Calculated properties

| compound | symmetry | case | method | result |
|---|---|---|---|---|
| Cu<sub>2</sub>InO<sub>4</sub>Sc | C2/m | - | GLLB-SC | electron band mass 0.52 m₀ |
| LaVTe4 | P2/m | - | r2SCAN+D3(BJ)-ATM | mean density of states in a window of roughly ±0.2 eV centred on E<sub>F</sub> 0.657 states/eV per atom; degree of spin polarisation around E<sub>F</sub> 59.67 %; maximum atom-resolved spin moment 1.770 μ_B |
| KNbO<sub>3</sub> | Amm2 | - | AM05 | calculated bandgap 2.05 eV |
| hexagonal diamond Sn | P6<sub>3</sub>/mmc | - | GFN1-xTB (tight binding) | lowest zone-centre optic mode frequency (negative when imaginary) 22.14 1/cm |
| SnZnSe2 | R-3m | - | MACE-MPA-0 (machine-learned potential) | heat of formation -0.41 eV/atom |
| Ge<sub>2</sub>HfNb | R-3m | - | PET-OMat-S (machine-learned potential) | second-order elastic constant C<sub>44</sub> 91.30 GPa; ν<sub>VRH</sub> 0.369; speed of sound (longitudinal, polycrystalline) 4.499 km/s; polycrystalline transverse sound velocity 2.053 km/s; θ<sub>D</sub> from the mean sound velocity 257.5 K |
| Na3As | Fm-3m | -0.5% uniaxial strain along [110] | GW (G₀W₀@PBE) | calculated smallest direct gap 0.724 eV |
| InN<sub>4</sub>Sc<sub>3</sub> | I4/mmm | - | DFT (PBE) | volume 11.9 Å3/atom |